Cu8 Ni1 in I4/mmm; DFT-r2SCAN; energy of formation 0.01 eV/atom
Ag2 Ba1 Bi2 in I4/mmm; r²SCAN+rVV10; energy of formation -0.42 eV/atom
Cu1 Mg1 Sc2 in P4/mmm; DFT-r2SCAN; energy of formation -0.15 eV/atom
Ca3 Pb1 Tl2 in Cmmm; DFT-r2SCAN; energy of formation -0.57 eV/atom
Cs4 O12 Pa1 U3 in Im-3m; r²SCAN+U; energy of formation -3.16 eV/atom
Br1 Cl1 Cr2 Se2 in Pmm2; r²SCAN+rVV10; energy of formation -1.05 eV/atom
Au3 Ca1 Ge2 in C2/m; DFT-r2SCAN; energy of formation -0.38 eV/atom
NpF5 in C2/c; r²SCAN+rVV10; energy of formation -3.55 eV/atom
C26H28CoF2N4O10 in P-1; r²SCAN+rVV10; energy of formation -0.44 eV/atom
SrIn3 in P63/mmc; DFT-r2SCAN; energy of formation -0.43 eV/atom
InSb4F13 in I-4; DFT-r2SCAN; energy of formation -2.42 eV/atom
F8 K1 Mg2 Mo1 in C2/m; r²SCAN+U; energy of formation -3.30 eV/atom
Ir2 Sr3 Zn3 in Cmcm; DFT-r2SCAN; energy of formation -0.35 eV/atom
As2 Ni1 Ti6 in P-62m; DFT-r2SCAN; energy of formation -0.74 eV/atom
Be12 Mn1 in I4/mmm; DFT-r2SCAN; energy of formation -0.05 eV/atom
La3 N4 Zr1 in Cmmm; DFT-r2SCAN; energy of formation -1.58 eV/atom